First-principles data

Fe₂Ir₃Sn (No. 65); DFT (PBEsol); phonon-limited electrical resistivity at 300 K in the lowest-resistivity direction 30.60 μΩ·cm; magnitude of the mean phonon-limited current spin polarization 0.00 %; highest spin polarisation of the phonon-limited conductivity along any direction 0.00 %
La₆Y₅ScO₁₈ (No. 14); r2SCAN meta-GGA; crystal density 5.96 g/cm^3; signed distance to the hull of all other phases (positive above) 21 meV atom⁻¹; cohesive energy (E_coh) 7.08 eV per atom
LiAlSiTe₄ (No. 6), temperature: 300; Boltzmann equation in PET-MAD, on a structure that the potential relaxed and DFT didn't; mean lattice thermal conductivity κL at 300 K (BTE, machine learning potential) 6.34 W/(m·K); lattice thermal conductivity (LTC) along the highest-LTC direction, MLFF-based BTE, 300 K 10.49 W/(m·K); MLIP-BTE phonon thermal conductivity at 300 K, minimised over all directions 1.65 W/(m·K); ratio of maximum to minimum directional lattice thermal conductivity at 300 K from the Boltzmann transport equation with a machine learning interatomic potential 6.38; isotropic average of κl at 300 K in the absence of isotopic disorder (MLFF-based Boltzmann transport calculation) 6.65 W/(m·K); MLIP-BTE average phonon linewidth normalized by frequency at 300 K 0.90 %
CsCuScTe₃ (No. 63); optB86b-vdW; crystal density 5.45 g/cm^3; signed distance to the hull of all other phases (positive above) 5 meV atom⁻¹; electronic DOS g(EF) 0.40 per eV per atom
Sr₄HfSb₄ (No. 218), temperature: 300; r2SCAN+rVV10; lattice thermal conductivity κL in the c direction at 300 K from the phonon BTE with the r2SCAN functional 1.13 W/(m·K)
Ca₃La₇Ce₃N₁₃ (No. 146), temperature: 300; derived from AMSET without the carriers' screening of phonons (r2SCAN's bands fitted to HSE06's, with spin-orbit coupling), and from the phonons' Boltzmann equation (r2SCAN); maximum n-type thermoelectric figure of merit at 600 K (κL scaled from 300 K) 0.55
InCr(BO₃)₂ (No. 148); Boltzmann equation in r2SCAN+U; proportion of κ_lat due to intermode phonon tunnelling at 300 K (Boltzmann transport, r²SCAN+U) 1.15 %; mean fractional linewidth ⟨Γ/ω⟩ at T = 300 K from the r2SCAN+U phonon Boltzmann equation 0.72 %
Au₂SbAsTe₂ (No. 14), temperature: 600, bands: hse06, carriers: electrons, doping: 19; AMSET without the carriers' screening of phonons (r2SCAN's bands fitted to HSE06's, with spin-orbit coupling); Fröhlich scattering fraction for electrons in the impurity-free crystal at 600 K 73 %; 1/τ_POP (electrons, pure crystal, 600 K) 8.1 per ps; electrical conductivity at an electron concentration of 10¹⁹ cm⁻³ and 600 K (AMSET) 565 S/cm; thermoelectric power from AMSET for 10¹⁹ electrons/cm³ at 600 K -373 μV K⁻¹
WRe8Ir (Amm2); r2SCAN meta-GGA; modulus of rigidity 176 GPa; Young's modulus E 456 GPa
Y₂Cu₂O₅ (No. 33); r2SCAN+U (remark: the magnetic order is undecided); total magnetic moment per atom 0.00 μ_B/atom
Ti2MoC2N (P-3m1); r2SCAN meta-GGA; modulus of rigidity 204 GPa; Young's modulus E 499 GPa
ordered InAs₀.₅P₀.₅ (No. 122), temperature: 300; r2SCAN meta-GGA; lattice thermal conductivity κL in the c direction at 300 K from the phonon BTE with the r2SCAN functional 38.42 W/(m·K)
Sc₃TiN₄ (No. 65), (010) surface plane; r2SCAN meta-GGA; surface formation energy 1.41 J/m2
ZnAlAsSe (No. 156); r2SCAN meta-GGA; crystal density 4.48 g/cm^3; signed distance to the hull of all other phases (positive above) 7 meV atom⁻¹; cohesive energy (E_coh) 3.35 eV per atom
Na₂Hf₃O₆(O₂) (No. 12); HSE06 hybrid DFT; mean atomic volume 15.7 Å3/atom
AgAlS₂ (No. 156); r2SCAN+rVV10; heat of formation -0.85 eV per atom
ordered Mg₀.₅Hg₀.₅O (No. 166); r2SCAN with independent particles and HSE06's gap; Abbe value 17.3; spread in the absorption edge across light polarizations 0.16 eV; ion-clamped dielectric constant within the independent-particle approximation (IPA) 4.94; photovoltaic efficiency limit for an absorber thickness of 500 nm 0.2 %; linear absorption coefficient at a wavelength of 589 nm 0.00 per μm
MgAl₂B₂ (No. 164); r2SCAN+rVV10; modulus of rigidity 52 GPa; Young's modulus E 132 GPa
ZnAlON (No. 33); r2SCAN meta-GGA; mean atomic volume 11.1 Å3/atom
LiBiSe₂ (No. 227); r2SCAN meta-GGA (remark: without LO-TO splitting); highest phonon wavenumber at q = 0 (without LO–TO splitting) 217 cm⁻¹
Mg₂Si (No. 148); r2SCAN meta-GGA; compression modulus 11 GPa [experiment: Mg2Si (Fm-3m): bulk modulus = 55 GPa (Voigt average from measured stiffnesses)]
Cs₂AuPO₄ (No. 12); HSE06 hybrid DFT; computed lowest direct bandgap 3.08 eV
Cu₂ZnTiTe₄ (No. 144); r2SCAN meta-GGA; heat of formation -0.51 eV per atom
ordered Hg₀.₂₅Cd₀.₇₅S (No. 215); a model fitted to full electron-phonon transport (PBEsol, on bands fitted to HSE06's); optimized power factor S²σ for electron doping (directional mean, model calibrated on full matrix elements) 4.3 μW/(cm K²)